Q: What does r2SCAN+U give for Ba3ZnU2O9 (P-3m1)?
A: The energy above the convex hull is 0.0 meV/atom and the ρ_calc is 7.73 g/cm^3.

Q: What does r²SCAN give for O6SbSn2 (P42/mnm, No. 136)?
A: The reflectance trough wavelength is 460 nm and the reflectance R(λ_dip) is 6 %.